Task: estimate the DFT (LDA) result for AgCuSn2 (space group #58).
Answer: near-Fermi-level density of states (DOS, window half-width ≈ 0.2 eV) 0.350 states/eV per atom

Task: estimate the DFT-PBEsol result for VW2Ge3Si3 (space group #8) ((001)-plane biaxial strain: -4.5%, cell clamped out of plane).
Answer: near-Fermi-level density of states (DOS, window half-width ≈ 0.2 eV) 0.297 states/eV per atom, E_strained − E_unstrained 100.0 meV atom⁻¹ and mean in-plane stress (negative in compression) -28.73 GPa